| Crystal | Case | Method | Remark | EB(Al 2p3/2) (EF = 0, calibrated to one experimental line) [eV] | XPS chemical shift of Al 2p3/2 from the substrate component [eV] |
|---|---|---|---|---|---|
| clean Al(111) | surface Al atom (bonded to 6 Al, and to 2 Co of the adsorbate; 0.7 Å above the adsorbate-free surface's top heavy atom) beside the adsorbed product of the step CCTBA → CO* + C11H10Co2O5* (CCTBA dissociates at its Co-C bond), coverage 0.91 × 10¹⁴ cm⁻² | PBEsol ΔSCF on r2SCAN+rVV10 geometries | its lab check passed, but had no case like this; the product may have lower forms | 73.00 | 0.35 |